Calculated properties

Rh<sub>2</sub>Si (rhodium silicide) (Pnma) | HSE | spin moment per Rh atom 0.27 μB